First-principles data

Formula	Symmetry	Case	Method	Result
TlSb (thallium antimonide)	#186	-	r2SCAN meta-GGA	compression modulus 35 GPa
chalcopyrite BeGeP2	-	-	optB86b-vdW	crystal density 3.40 g/cm³; decomposition energy (negative if stable) -30 meV/atom
Lu2O5Zr	#63	-	r2SCAN meta-GGA	κ_lat along the highest-conductivity axis (T = 300 K, r²SCAN) 13.74 W/(m·K)
CsErS4Si	#19	-	HSEsol	electronic contribution to the dielectric constant 4.25; minimum optical phonon frequency at q = 0 20 cm⁻¹; wavenumber of the highest vibrational mode at the Brillouin zone center with TO–LO splitting 600 cm⁻¹
Cr5Si	Cmmm	-	DFT (PBEsol)	crystal density 7.15 g/cm³; decomposition energy (negative if stable) 69 meV/atom; density of states at the Fermi level 0.41 per eV per atom
O7TaY3	#20	-	r²SCAN+rVV10	crystal density 6.42 g/cm³; decomposition energy (negative if stable) -14 meV/atom; cohesive energy E_c 7.53 eV/atom
BaF6Ni2	#62	temperature: 300, grain: 20	Boltzmann equation in r²SCAN+U	mean relative phonon linewidth at 300 K (BTE, r2SCAN+U) 3.06 %; wave-like tunneling fraction of the lattice thermal conductivity at 300 K from the Boltzmann transport equation with r2SCAN+U 18.22 %
Ga4Se3	#58	temperature: 300, bands: hse06, carriers: holes, doping: 19	phonons at Γ and the response to a field (r²SCAN+rVV10)	static permittivity entered in the AMSET transport calculation 24.0; ħω_po 18 meV
Be4IrV	#216	-	r2SCAN meta-GGA	maximum local magnetic moment 1.60 μ_B; net magnetization 0.39 T; absolute value of the spin polarization at E_F 82 %; E(lowest non-FM order) − E(FM) 21 meV per magnetic atom
orthorhombic bismuth metasilicate	#36	-	r²SCAN, of the electrons alone, at long wavelengths	optical anisotropy Δn 0.142; refraction index 2.135
Lu2BeC2	I4/mmm	-	r²SCAN, Reuss's bound at 300 K	r2SCAN Reuss-averaged bulk modulus at 300 K 115.1 GPa
CdMg2S4Zn	#121	-	HSE06 hybrid DFT	lattice thermal conductivity κ_a at 300 K (Boltzmann transport, HSE06 hybrid functional) 11.54 W/(m·K); HSE06 phonon thermal conductivity in the b direction at 300 K from Boltzmann transport theory 11.54 W/(m·K); κ_L along c at 300 K (HSE06, phonon BTE) 8.66 W/(m·K); HSE06 BTE mean free path Λ_50 at 50% thermal conductivity accumulation at 300 K 143.1 nm; isotropic average of κ_l at 300 K in the absence of isotopic disorder (HSE06 Boltzmann transport calculation) 10.92 W/(m·K); 4ph share of the total scattering rate of heat-carrying phonons at 300 K (HSE06 phonon BTE) 9.7 %